* Ga₂In₄AsP₅ [Cm]: rSCAN (remark: doubtful: it includes the strain energy of another functional's geometry) mixing energy relative to In₂GaP₃ and In₂GaAs₃ in the Imm2 structure -0.703 meV atom⁻¹